DFT results

According to r2SCAN with the coupling to phonons, NiCo2S4 in No. 227 has a Sommerfeld constant γ from r2SCAN of 10.37 mJ/(mol K²).